DFT results

Formula, Space group, Method, Magnetization M [μB per atom]
ZnInAlO4, P2/m, DFT-r2SCAN, 0.00
I-Cu2WS4, -, r2SCAN+rVV10, 0.00
Au3Zn3Ga4, Im-3m, r2SCAN+rVV10, 0.00
Ba2CaC6O6N6, R-3, DFT-r2SCAN, 0.00